Simulation summary

crystal, symmetry, case, theory, remark, result
hydroxyl-covered monoclinic HfO₂(1̄11) with OH densities of 2.3 nm⁻² (terminal) and 2.3 nm⁻² (bridging), -, "C atom (in C8H20N2OTa; bonded to N and 3 C) of the adsorbed product of the step O-Ta(NtBu)(NEt2)2* + H2O → O-Ta(NtBu)(NEt2)(OH)* + HNEt2 (earlier: Ta(NtBu)(NEt2)3 binds at O-H and loses NEt2 as HNEt2), at a coverage of 0.76/nm²", r²SCAN+rVV10, the product may have lower forms, bond length C-N 1.49 Å; shortest bond length C-C 1.53 Å; longest bond length C-C 1.54 Å; height above the adsorbate-free surface's top heavy atom 1.8 Å
adsorbed AlH(CH₃)I → adsorbed Al(CH₃)I + adsorbed H on θ-CuAl₂(101) with Al/Cu termination, -, -, harmonic transition-state theory on optB88-vdW//rev-vdW-DF2, the same calculation in rev-vdW-DF2 missed its lab check on barriers, "log10 of the forward rate constant in s⁻¹ (200 °C) 11.5; log10 of the forward rate constant in s⁻¹ (300 °C) 11.9; log10 of the forward rate constant in s⁻¹ (400 °C) 12.1; log10 of the backward rate constant in s⁻¹ (300 °C, per site at unit coverages) 10.7; log10 of the reaction probability per collision from the gas (300 °C) 0.0"
beta-Ga₂O₃, "C2/m, No. 12", "P_O, 3-fold Ga-coordinated O site, mean distance 1.91 Å, total magnetic moment 0 μB for q = +3 and 1 μB for q = +2, metastable configuration for q = +3", HSE06, it has rearranged away from the named sites; one charge is never the lowest (negative U), transition level above valence band (+3/+2) 2.86 eV; transition level below conduction band (+3/+2) 1.35 eV
single iridium adatom at a close-packed step of Nb(110), -, -, r²SCAN+rVV10, "this method missed its lab check on metal adatoms; the adatom is metastable, as it's lower once it enters or rearranges the surface; the slab's magnetism may be an artefact", "adsorption energy at the step's foot, from the free atom (negative if bound) -8.392 eV"
hexagonal GaN, -, "(Mg_Ga–Fe_Ga) defect complex, charge 0, Cs symmetry, local vibrational mode: the highest of 3, mainly a stretch of N-Mg, in a phonon gap", RPBE at r²SCAN's lattice, "its lab check passed, but had no case like this", harmonic wavenumber 474 cm-1
amorphous oxide with a metal composition of In:Ga:Zn = 3:2:1, -, "Ga atom (bonded to 4 O; 3.66 Å from the defect) at an O vacancy holding one H (charge -1; as H on metal; the missing O was bonded to 2 In and 2 Ga; nearest metals Ga at 1.6 Å, In at 2.1 Å, Ga at 2.2 Å, In at 2.8 Å and Zn at 3.4 Å)", LAK on r²SCAN geometries, "such values missed their lab check; a learned potential made the glass; it may ionize in a larger cell; metals trap two of the electrons, and in HSE06 such forms are almost never as stable as charge +1", quadrupole coupling C_Q of ⁷¹Ga 19.8 MHz
"O + Al(C₂H₅)₃ → OH + Al(CH₃CH)(C₂H₅)₂ (abstraction, gas phase)", -, -, transition-state theory with Eckart tunneling on PBE0-D3(BJ)//ωB97X-D3(BJ), "in ωB97M-V at 300 °C it's limited by collisions, so only an upper bound; overstated, as the saddle lies below the reactants; the pair may be trapped as a complex", "log10 of the rate constant in cm³ molecule⁻¹ s⁻¹ (100 °C, high-pressure limit) -9.2; log10 of the rate constant in cm³ molecule⁻¹ s⁻¹ (200 °C, high-pressure limit) -9.2; log10 of the rate constant in cm³ molecule⁻¹ s⁻¹ (300 °C, high-pressure limit) -9.1; log10 of the rate constant in cm³ molecule⁻¹ s⁻¹ (400 °C, high-pressure limit) -9.1"
first transition state in the aqueous cleavage of the Ti-N bond of Ti(NH2)3-NHTi(NH2)3 (a cluster model of a nitrogen-rich nitride of Ti) by H3PO4, -, "3 further explicit waters, etchant at 1 mol/L, a path on which the metal first binds the new group; at this point: Ti-O forms", B3LYP-D4/C-PCM, -, magnitude of the imaginary frequency 56 cm-1; angle between the forming bond and the bond to the leaving group 85 degrees
amorphous In-Ga-Zn oxide (In:Ga:Zn = 3:1:1), -, "O atom (bonded to 3 In and 1 Zn; 3.93 Å from the defect) at interstitial H (charge +1; as a hydroxyl; nearest metals In at 2.6 Å, Ga at 2.7 Å, In at 2.7 Å, In at 2.8 Å and In at 2.8 Å)", HSE06 on r²SCAN geometries, such values missed their lab check; a learned potential made the glass, quadrupole coupling C_Q of ¹⁷O -1.52 MHz
non-crystalline MgSiO₃, -, one Ar atom, r²SCAN+rVV10, not checked against measurements; a learned potential made the glass, "solution energy at the lowest site (from the free gas, negative if bound, median over 5 cells) 0.26 eV; solution energy at the lowest site with zero-point energy (from the free gas, negative if bound, median over 5 cells) 0.29 eV"
Ru2Al3, I4/mmm, "Pt on Al's site, the lowest of the inequivalent sites", r²SCAN, -, Bader charge of Pt -2.14 e; magnetic moment of Pt 0 μB; relaxation volume 2.2 Å³; shortest Pt-Al distance 2.53 Å; shortest Pt-Ru distance 2.71 Å
RuSi, Pm-3m, "Au migration by the vacancy mechanism, on Ru's site, paired with a vacancy of Ru", RPBE on r²SCAN geometries, not checked against measurements; may not be converged with the cell's size, solute-vacancy binding energy (positive if they attract) 0.50 eV
SF₆ adsorbate on a clean GaAs(110) substrate, -, "coverage 0.74 per nm², reacted: split into SF3 (unbound) and 3 × F (on Ga), 3 S-F bonds opened", HSE06-D3//r²SCAN+rVV10, the same calculation in r2SCAN+rVV10 missed its lab check; other products may be lower, reactive adsorption energy from the gas (negative if exothermic) -2.19 eV
wurtzite AlN, P63mc, "Hf on Al's site next to Zr on Al's site, charge 0, spin 1, about Cs symmetry, nucleus: Al with 4 N at 1.85 to 1.89 Å, 3.23 Å from the atom with the most spin, mean of 2 alike", HSE06, the ground state is unsure; the isotropic part lacks core polarization, isotropic ²⁷Al hyperfine coupling a 11.5 MHz; axial ²⁷Al hyperfine coupling b (A∥ = a + 2b) 0.79 MHz
4H-SiC, -, "Se_C, 4H polytype, charge +1, spin 1/2, on the hexagonal site of C, about Cs symmetry, nucleus: C with 4 Si at 1.84 to 1.89 Å, 1.84 Å from the atom with the most spin", HSE06, -, principal ¹³C hyperfine value (smallest in size) 48.7 MHz; principal ¹³C hyperfine value (middle in size) 49.2 MHz; principal ¹³C hyperfine value (largest in size) 51.8 MHz; core-polarization part of the isotropic ¹³C hyperfine coupling 1.04 MHz
β2(2×4) reconstruction of otherwise bare InAs(001), -, "reaction PH3(g) + Cl* → PH2* + HCl(g) (exchange with a surface group; the molecule's H atom bonds to the surface group's Cl atom, and the rest of the molecule stays on the surface) at a surface In atom at the trench's edge, As-H at a neighbouring site, 2.96 nm² periodic surface cell", RPBE//r²SCAN+rVV10, not checked against measurements; the saddle may be that of another motion, "activation barrier (from the adsorbed state) 1.25 eV; transition-state energy (relative to the separated reactants) 1.07 eV; reverse barrier (from the adsorbed products) 0.01 eV; overall barrier (largest rise from any state to a later one, desorption included) 1.31 eV"